Compound	Symmetry	Theory	Lowest optical phonon frequency at Γ (imaginary shown as negative) [cm-1]
Ba2Cu3S5	Cmmm	DFT (PBEsol)	33.53